Simulation summary

- AuBa4 (space group Cm): DFT-r2SCAN electric field gradient Vzz at Au -10.4 ×10²¹ V/m², asymmetry parameter η of the Au EFG tensor 0.37, Au quadrupolar coupling magnitude 137 MHz, position of the highest-frequency peak in the gold NQR spectrum 70.2 MHz
- La5AuZn2 (space group I4/mcm), 197Au Mössbauer spectrum: DFT-r2SCAN Au quadrupole splitting -0.96 mm/s, electric field gradient Vzz at Au -9.04 ×10²¹ V/m², asymmetry parameter η of the Au EFG tensor 0.00
- Ir2ZnSr6O12 (space group C2/m): DFT-r2SCAN electric field gradient Vzz at Ir 19.5 ×10²¹ V/m², asymmetry parameter η of the Ir EFG tensor 0.41
- Zn2IrZr3 (space group P-3m1), 193Ir Mössbauer spectrum: DFT-r2SCAN Ir quadrupole splitting 0.45 mm/s, electric field gradient Vzz at Ir 2.95 ×10²¹ V/m², asymmetry parameter η of the Ir EFG tensor 0.00
- CuMgP (space group Pnma), Si replacing P (Si_P): DFT-HSE06 (-1/0) level relative to the valence band maximum 0.01 eV, (-1/0) level's depth below the conduction band minimum 0.48 eV
- Mo3Bi10O24 (space group C2), Nb replacing Mo (Nb_Mo), Wyckoff 4c, x = 0.13, y = 0.96, z = 0.93, in the chemical potential limit that most favors the defect: r²SCAN with HSE06 band edges E_f(q = 0, EF = E_VBM) 1.51 eV, E_f(q = -1, EF = E_VBM) 2.15 eV
- Hf3O3N2 (space group Cm), Cl replacing O (Cl_O), Wyckoff site 2a, (x, y, z) = (0.81, 0, 0.32), atomic chemical potentials minimizing the defect formation energy: r²SCAN with HSE06 band edges formation energy ΔEf with the Fermi level at the center of the bandgap 1.23 eV
- alpha-TiNBr (space group Pmmn), Al replacing Ti (Al_Ti), in equilibrium with the host's decomposition products: r²SCAN+rVV10 with HSE06 band edges E_f(q = +3, EF = E_VBM) 0.67 eV, E_f(q = +2, EF = E_VBM) 1.40 eV